First-principles data

## clean Pt(111), ordered monolayer of the alkyne C14H26 (R-C≡CH → RCC* + ½ H2, R = dodecyl), 4.28 molecules per square nanometre, with 2 in the computational cell
rev-vdW-DF2 results
number of gauche bonds in the tails: 0 per cell
mean number of bonds to the surface: 4.5 per molecule
mean bond length from the molecule's C to the surface's Pt: 2.10 Å

## clean Pd(111), ordered monolayer of the phosphonic acid C18H39O3P (R-PO(OH)2 → RPO3H* + ½ H2, R = octadecyl), 4.36 molecules per square nanometre, with 2 in the computational cell
rev-vdW-DF2 results
remark: r2SCAN+rVV10's magnetism here may be an artefact; without spin, though the layer may be magnetic
number of gauche bonds in the tails: 0 per cell
mean number of bonds to the surface: 2 per molecule
mean bond length from the molecule's O to the surface's Pd: 2.16 Å